Formula  Theory  Remark  Result
CdTe(001) with an YPt₂ overlayer  r2SCAN  -  γ_int 0.52 J m⁻²
Ca(111)/SrMoO₃(110) (cubic perovskite type) interface  r²SCAN+rVV10  this method failed its lab check  work of separation W_sep 1.82 J m⁻²; work of adhesion Wad (at most 2γ_metal) 1.12 J m⁻²; Young's contact angle 0 degrees
F-43m AlAs(111)A on P-6m2 InSe(0001)  r²SCAN+rVV10 with HSE06 band edges  -  VBO (AlAs − InSe) 0.95 eV; CBO (AlAs − InSe) 1.82 eV
crystalline NbN on Al₂O₃, with 4.5 O/nm² at the interface  r2SCAN  a learned potential made the glass  work function of the separated electrode 5.991 eV